Simulation summary

a Si vacancy near the SiO2/Si(111) interface (in Si, 8.0 Å from interface 1, site coordinated by 4 Si, EF at the Si VBM, chemical potential referenced to Si) was studied in r²SCAN (remark: one site in one model; a nearby site is lower; a lower state of another sort isn't counted; not checked against measurements), where its formation energy of the defect with charge q = -1 equals 4.49 eV.
Within r²SCAN on HSE06 geometries, a substitutional Bi dopant complexed with a substitutional C dopant (Bi_{Si}–C_{Si}) in Si-I (S = 1/2 center, net charge 0, symmetry ~C3v) is found to have a total spin population on the Bi atoms of 0.06 electrons, a total spin population on the C atoms of 0.30 electrons and a total spin population on the Si atoms of 0.64 electrons.
Within RPBE//rev-vdW-DF2, the reaction Co(CH2CHCH2)(CO)3* → Co(CH2CHCH2)(CO)2* + CO* on Co/Si-terminated CoSi(100) precovered with 15.4 H per nm² (1.56 nm² cell) is found to have an apparent activation energy relative to the gas-phase reactant of 1.21 eV.
Within r²SCAN-D4/SMD//B3LYP-D4, the Si–Ge bond-breaking reaction in the etching of SiGe by aqueous HF2⁻ with NH4⁺, modeled by the SiH(OH)2-GeH3 cluster (associative reaction path, 1 M etchant as a preformed complex, 3 added explicit waters) (remark: this method missed its lab check; in ωB97M-V/SMD it lies below a neighboring minimum, so is no barrier from that side) is found to have a ΔG‡ for H transfer via TS3 measured from the separated reactants at 25 °C of 3.7 kJ mol⁻¹.
Within HSE06, Pt on Al's site in alpha-Al2O3 in R-3c (net spin 0 μB at charge +1 and 1 μB at charge 0) (remark: such values missed their lab check) is found to have a spectral width of the emission at T = 0 K (e⁻ capture, initial q = +1) of 0.84 eV and a luminescence band width at 0 K for capture of a hole by the defect with charge 0 of 0.77 eV.
Ti(0001) with Cl at the transition state for inward diffusion (θ_Cl = 1.9 atoms/nm², between the lowest energy minima in the depth ranges 0–2.15 Å and 2.15–4.3 Å) was studied in rev-vdW-DF2 (remark: magnetic, but relaxed without spin; a whole plane shifted sideways, so it may depend on the slab's size), where its height h of Cl above the top atoms of the bare surface equals -2.15 Å, its minimum Cl–Ti interatomic distance equals 2.23 Å and its AIM atomic charge q_Cl equals -1.24 e.
Within DD-r²SCAN, C on O's site next to Si on Hf's site in monoclinic HfO2 in P21/c (on the O site with 4 Hf neighbours at a mean 2.20 Å, net spin 0 μB at charge +2 and 1 μB at charge +1, in a metastable form at charge +2) (remark: it has rearranged away from the named sites; one charge is never the lowest (negative U)) is found to have a mass-weighted displacement ΔQ between charge states +2 and +1 of 2.82 amu^½ Å and a maximum displacement of any atom between the q = +2 and q = +1 geometries of 0.15 Å.
A surface F atom (bonded to Al, and to Si of the adsorbate; 0.1 Å below the adsorbate-free surface's top heavy atom) beside intact adsorbed SiCl4 on AlN(0001), with three F for every four top Al atoms (coverage 1.00 per nm²) was studied in r²SCAN+rVV10 (remark: the slab has an unscreened polarization field; at best metastable, as a reacted form is lower; a bond of the surface opens), where its fluorine–aluminum bond length equals 1.86 Å and its surface–adsorbate F–Si bond length equals 1.67 Å.
An O vacancy (charge +2; 5.2 Å into the amorphous In3GaZn2O8 from the interface; nearest its centre are Zn at 1.7 Å, O at 1.8 Å and Zn at 2.1 Å) in a stack of amorphous Al2O3 on amorphous In3GaZn2O8 was studied in PBEsol on HSE06 geometries (remark: atoms' shifts narrowly missed their lab check; one small model of the interface; includes a wider rearrangement of the stack), where its change in initial-state Zn 2p binding energy caused by the defect at one atom 1.7 Å from its centre equals 0.55 eV, its change in initial-state O 1s binding energy caused by the defect at one atom 1.8 Å from its centre equals 0.21 eV, its change in initial-state Zn 2p binding energy caused by the defect at one atom 2.1 Å from its centre equals 0.50 eV, its change in initial-state O 1s binding energy caused by the defect at one atom 2.4 Å from its centre equals 0.62 eV, its change in initial-state O 1s binding energy caused by the defect at one atom 2.5 Å from its centre equals 0.70 eV and its defect-induced initial-state In 3d binding-energy shift for one atom 2.6 Å from the defect center (lower-valued of 2 site types at that distance) equals 0.19 eV.
Within rev-vdW-DF2, adsorbed SiF3CH3 on Co/Si-terminated CoSi2(110) (remark: this method missed its lab check on binding energies) is found to have an adsorption Gibbs free energy ΔG_ads(T, p) at T = 200 °C and p = 10 Pa, harmonic approximation of 0.84 eV, an adsorption Gibbs free energy ΔG_ads(T, p) at T = 300 °C and p = 10 Pa, harmonic approximation of 1.06 eV and an adsorption Gibbs free energy ΔG_ads(T, p) at T = 400 °C and p = 10 Pa, harmonic approximation of 1.28 eV.
A Si dangling bond (backed by two Si and one Ge, a centre of the Pb family) near the interface of SiO2 layer on Si0.5Ge0.5(001) strained to match silicon in-plane (0.9 Å into the Si0.5Ge0.5 from interface 1, total charge -1, reaction: Si-H + H in a bond of the channel → bare Si + H2) was studied in HISS (remark: one path at one site in one model; the bonds that change differ from those named; the products have a lower arrangement; the same calculation in HSE06 missed its lab check), where its reverse reaction barrier equals 0.87 eV and its energy of reaction (final minus initial state) equals 0.24 eV.
a bilayer of GaSe-type GaInSe2 (Se-Ga-In-Se from the bottom) on GaSe-type GaInSe2 (Se-In-Ga-Se from the bottom) sliding from AbbA BccB to AbbA CaaC stacking (stacking order: bottom → top, anions: uppercase) was studied in LDA (remark: the same calculation in r2SCAN+rVV10 missed its lab check), where its shear domain wall width (Frenkel-Kontorova model) equals 3.48 nm.